First-principles data

bare rutile SnO2(110), ordered monolayer of the carboxylic acid C7HF5O2 (R-COOH → RCOO* + H*, R = pentafluorophenyl, H* on a surface anion), 1.86 molecules per nm², 2 per cell
functional: optB88-vdW on rev-vdW-DF2 geometries
remark: not checked against measurements; sensitive to the slab's thickness
reaction energy per molecule relative to the uncoated surface and gas-phase molecules (negative = favorable): -3.08 eV

tetragonal SrTiO$_3$ (space group #140), Ti-site Cr (CrTi), charge +1, spin 1/2, about C1 symmetry, nucleus: O with 1 Ti at 1.83 Å, 1 Cr at 2.11 Å and 4 Sr at 2.70 to 2.77 Å, 2.11 Å from the atom with the most spin
functional: HSE06
remark: some of the distortion may be the host's own
¹⁷O principal hyperfine coupling constant (smallest in magnitude): 0.23 MHz
¹⁷O principal hyperfine coupling constant (middle by magnitude): 0.80 MHz
¹⁷O HFC principal value A$_{ii}$ (greatest in magnitude): -4.50 MHz
core-polarization contribution to the ¹⁷O isotropic hyperfine coupling constant: 0.42 MHz

second transition state in the aqueous cleavage of the Si-N bond of Si(OSiH3)3-NHSiH3 (a cluster model of silicon oxynitride) by F⁻ with NH4⁺, 3 further explicit waters, etchant at 1 mol/L, its parts already together, associative path; at this point: H transfer
functional: B3LYP-D4/C-PCM
silicon–nitrogen separation along the bond to the leaving group: 1.859 Å
unsigned wavenumber of the imaginary mode: 1084 cm⁻¹

reaction Ti(N(CH3)2)3Cp(g) + [AlCl3]2(g) + 3 H2(g) → TiAl(s) + AlCp(g) + 3/2 HN(CH3)2(g) + 3/2 CH3NCH2(g) + 6 HCl(g)
functional: ωB97M(2) with measured sublimation enthalpies and rev-vdW-DF2's formation energy of the solid
remark: the same calculation in ωB97M-V missed its lab check
ΔH_298K for the reaction: 11.10 eV